adsorbed SiH₃SiHSiH₃ on the mixed Co/Si-terminated (100) surface of CoSi with an ethylcyclopentadienyl (EtCp) precoverage of 1.9 per nm², 1.56 nm² surface supercell by rev-vdW-DF2 -> d_min(Si–Co), adsorbate Si to surface Co 2.28 Å, shortest silicon-silicon bond from adsorbate to surface 2.72 Å, d_min(H–Co), adsorbate H to surface Co 1.53 Å, maximum Si-H bond length within the adsorbate 1.87 Å, longest Si–Si bond in the adsorbed species 2.42 Å